First-principles data

ωB97M-V//ωB97X-D3(BJ) run on gaseous HfF4(C2H4), name: (ethylene)tetrafluorohafnium finished: C 2p share of the orbital emptied by vertical ionization = 83 %, F 2p share of the orbital emptied by vertical ionization = 12 %, share of the orbital emptied by vertical ionization that lies outside the free atoms' occupied shells = 4 %, root-mean-square radius of the orbital emptied by vertical ionization = 1.6 Å
r2SCAN run on the Σ37 (743)[-111] symmetric tilt grain boundary in fcc Al (remark: not checked against measurements) finished: work of separation = 1.55 J/m²